Simulation summary

[RPBE//rev-vdW-DF2] decomposition of WOF4* to WOF3* + F* over silicon-terminated tetragonal WSi2(112) with preadsorbed chlorine (6.4 atoms/nm²), 1.24 nm² cell (remark: the layer has a lower arrangement that the search missed; the surface itself rearranges; may include a further rebuilding of the surface): transition-state energy referenced to the vapor-phase reactant = 1.23 eV
[rev-vdW-DF2] surface reaction Al(CH3)2Cl_ad → Al(CH3)2_ad + Cl_ad on Al-terminated Al3Ti(110) in the presence of 15.0 coadsorbed F per nm², 1.4 nm² cell (remark: this method missed its lab check on clean surfaces' barriers; the layer has a lower arrangement that the search missed; the surface itself rearranges; the layer rearranges into a higher form than its reference, and a lower one may exist; may include a further rebuilding of the surface; any barrier to entering the layer is left out; only an estimate, as no saddle converged): transition-state energy referenced to the vapor-phase reactant = -1.04 eV
[r2SCAN+rVV10//rev-vdW-DF2] dissociation of adsorbed RuCl4 into RuCl3* and Cl* on Al-terminated RuAl(100) bearing 4.7 C2H5 per nm², 1.07 nm² cell (remark: the same calculation in rev-vdW-DF2 missed its lab check on clean surfaces' barriers; the barrier may be too high, as the path starts above the reactants' lowest state; the layer rearranges into a higher form than its reference, and a lower one may exist; may be bound too weakly, as this method favours another spin): transition-state energy referenced to the vapor-phase reactant = -3.80 eV, difference in gas-referenced transition-state energy between the covered and clean surfaces (covered − clean) = 2.67 eV
[RPBE//rev-vdW-DF2] CH3OH* → CH3O* + H* on Mo(110) precovered with 10.7 O/nm², 1.12 nm² cell (remark: the layer has a lower arrangement that the search missed; any barrier to entering the layer is left out): transition-state energy referenced to the vapor-phase reactant = 0.55 eV
[optB88-vdW//rev-vdW-DF2] dissociation of adsorbed HCOOH into adsorbed HCOO and H on CO-precovered Ru(0001) (5.9 CO per nm²), 1.02 nm² cell (remark: the same calculation in rev-vdW-DF2 missed its lab check on clean surfaces' barriers; any barrier to entering the layer is left out): transition-state energy referenced to the vapor-phase reactant = -0.58 eV
[RPBE//rev-vdW-DF2] reaction Co(acac)2* → Co(acac)* + acac* on Si-terminated CoSi2(111) precovered with 16.1 Si per nm², 1.49 nm² cell, acac: acetylacetonate (remark: the barrier may be too high, as the path starts above the reactants' lowest state; the program warned about an electronic state): transition-state energy referenced to the vapor-phase reactant = 1.02 eV, difference in gas-referenced transition-state energy between the covered and clean surfaces (covered − clean) = -0.01 eV
[rev-vdW-DF2] reaction CoCp2* → Co(Cp)* + (Cp)* on Co/Si-terminated CoSi(100) precovered with 10.2 H per nm², 1.56 nm² cell (remark: this method missed its lab check on clean surfaces' barriers; a lower path may have been missed; DFT didn't follow the whole path): transition-state energy referenced to the vapor-phase reactant = 0.22 eV
[optB88-vdW//rev-vdW-DF2] the reaction Si2Cl6* → SiCl2SiCl3* + Cl* on Si-terminated tetragonal MoSi2(112) precovered with 8.1 CO per nm², 1.24 nm² cell (remark: the same calculation in rev-vdW-DF2 missed its lab check on clean surfaces' barriers; the layer has a lower arrangement that the search missed; the surface itself rearranges; the layer rearranges into a lower form than its reference; may include a further rebuilding of the surface; only an estimate, as no saddle converged): transition-state energy referenced to the vapor-phase reactant = 0.89 eV
[r2SCAN+rVV10//rev-vdW-DF2] H scission step BH2OC(CF3)(CHC(CF3)(O))* → BHOC(CF3)(CHC(CF3)(O))* + H* on the (100) facet of Rh (remark: the same calculation in rev-vdW-DF2 missed its lab check): transition-state energy referenced to the vapor-phase reactant = -3.30 eV
[RPBE//rev-vdW-DF2] reaction Ti(CH3)2Cp2* → Ti(CH2)(CH3)Cp2* + H* on Si-terminated C54-TiSi2(111) precovered with 8.8 Si per nm², 1.82 nm² cell (remark: the search may have missed a lower arrangement of the layer; only an estimate, as no saddle converged): transition-state energy referenced to the vapor-phase reactant = 1.14 eV, difference in gas-referenced transition-state energy between the covered and clean surfaces (covered − clean) = -0.05 eV
[optB88-vdW//rev-vdW-DF2] reaction Ni(CH2CHCH2)(Cp)* → Ni(Cp)* + CH2CHCH2* on Ni/Si-terminated NiSi(111) precovered with 2.6 N(CH3)2 per nm², 1.16 nm² cell (remark: the same calculation in rev-vdW-DF2 missed its lab check on clean surfaces' barriers; the barrier may be too high, as the path starts above the reactants' lowest state; the layer rearranges into a higher form than its reference, and a lower one may exist; any barrier to entering the layer is left out): transition-state energy referenced to the vapor-phase reactant = -0.60 eV
[RPBE//rev-vdW-DF2] dissociation of adsorbed Ni(CH2CHCH2)2 into adsorbed Ni(CH2CHCH2)(CH2CHCH) and adsorbed H on Ni-terminated δ-Ni2Si(100), axes ordered b < a < c, at a CH3 precoverage of 6.7 nm⁻², 1.05 nm² cell (remark: the surface itself rearranges; the layer rearranges into a higher form than its reference, and a lower one may exist; getting through the layer probably has a higher barrier): transition-state energy referenced to the vapor-phase reactant = 2.55 eV
[optB88-vdW//rev-vdW-DF2] the reaction Ir(MeCp)(chd)* → Ir(cyclo[C(CH2)CHCHCHCH])(chd)* + H* on Ir(211) precovered with 5.5 H per nm², 1.82 nm² cell, chd: 1,3-cyclohexadiene (remark: the same calculation in rev-vdW-DF2 missed its lab check on clean surfaces' barriers): transition-state energy referenced to the vapor-phase reactant = -2.69 eV
[optB88-vdW//rev-vdW-DF2] reaction SiHCl3* → SiHCl2* + Cl* on Si-terminated MnP-type RhSi(011) (axes b < a < c) precovered with 3.8 CH2CHCH2 per nm², 1.58 nm² cell (remark: the same calculation in rev-vdW-DF2 missed its lab check on clean surfaces' barriers; the layer has a lower arrangement that the search missed; the layer rearranges into a higher form than its reference, and a lower one may exist; any barrier to entering the layer is left out; the saddle is mainly another motion than the bond's breaking; further bonds break past the saddle): transition-state energy referenced to the vapor-phase reactant = -0.24 eV
[rev-vdW-DF2] reaction Sc(Me-amd)Cp2* → Sc(CH3NC(CH3)NCH2)Cp2* + H* on Al/Sc-terminated Al3Sc(111) precovered with 2.5 CH3CH(CH2)CH3 per nm², 2.03 nm² cell, Me-amd: N,N'-dimethylacetamidinate (remark: this method missed its lab check on clean surfaces' barriers; any barrier to entering the layer is left out): transition-state energy referenced to the vapor-phase reactant = 0.01 eV
[RPBE//rev-vdW-DF2] reaction Al(CH3CH(CH2)CH3)2(iPr-amd)* → Al(CH3CH(CH2)CH3)2* + iPr-amd* on Al-terminated NiAl(100), iPr-amd: N,N'-diisopropylacetamidinate (remark: the top lies below the separated reactants or products): transition-state energy referenced to the vapor-phase reactant = 1.02 eV
[RPBE//rev-vdW-DF2] reaction RuCl2(CO)3* → RuCl2(CO)2* + CO* on the Ru/Si termination of CsCl-type RuSi(110) precovered by Si at 14.4 per nm², 0.97 nm² cell (remark: the barrier may be too high, as the path starts above the reactants' lowest state; only an estimate, as no saddle converged): transition-state energy referenced to the vapor-phase reactant = 0.22 eV, difference in gas-referenced transition-state energy between the covered and clean surfaces (covered − clean) = 1.04 eV
[r2SCAN+rVV10//rev-vdW-DF2] Al–I bond scission in Al(Me-amd)I2* yielding Al(Me-amd)I* + I* on the Al/Ir termination of IrAl(110), Me-amd: N,N'-dimethylacetamidinate (remark: the same calculation in rev-vdW-DF2 missed its lab check; the barrier may be too low, as DFT didn't follow the whole path): transition-state energy referenced to the vapor-phase reactant = -2.84 eV